DFT results

PET-MAD-S 1.6 (machine-learned potential) predicts that a nanosheet of S₄TaW (under an in-plane biaxial strain of +4.5%) has a ΔE vs. the undeformed cell of 54.41 meV/atom and an avg. in-plane σ_2D (tension > 0) of 5.805 N/m.

Stillinger-Weber (force field) predicts that Cd₅S₃Se₂ [Cm] (+3% biaxial (001) strain at constant perpendicular cell length) has a ΔE vs. the undeformed cell of 19.27 meV/atom and a mean in-plane stress σ_∥ (positive = tensile) of 3.777 GPa.

LDA gives Al₃As₂Sb [Cm] (+1% (001) biaxial strain) a ΔE vs. the undeformed cell of 1.788 meV/atom and a mean in-plane stress σ_∥ (positive = tensile) of 1.148 GPa.

PET-MAD-S 1.6 (machine-learned potential) predicts that Hf₂N₄TiZr [Cm] (-1.5% (001) biaxial strain) has a ΔE vs. the undeformed cell of 7.223 meV/atom and a mean in-plane stress σ_∥ (positive = tensile) of -7.053 GPa.

PET-OMat-S+D3(BJ) (machine-learned potential) gives bismuth monotelluride [P-3m1] (-1.5% (0001) biaxial strain) a ΔE vs. the undeformed cell of 2.352 meV/atom and a mean in-plane stress σ_∥ (positive = tensile) of -0.739 GPa.

Buckingham (force field) gives rutile TiO2 [P42/mnm] (+0.75% biaxial strain in the (001) plane) a ΔE vs. the undeformed cell of 1.580 meV/atom and a mean in-plane stress σ_∥ (positive = tensile) of 3.306 GPa.

MACE-MPA-0+D3(BJ) (machine-learned potential) predicts that SSe₇W₄ [P3m1] (-3% [11-20] uniaxial strain) has a ΔE vs. the undeformed cell of 11.86 meV/atom and a σ (uniaxial, tension positive) of -6.404 GPa.

SevenNet-l3i5 (machine-learned potential) predicts that chromium(III) telluride [R-3] (+3.6% [0001] uniaxial strain) has a ΔE vs. the undeformed cell of 3.839 meV/atom and a σ (uniaxial, tension positive) of 1.312 GPa.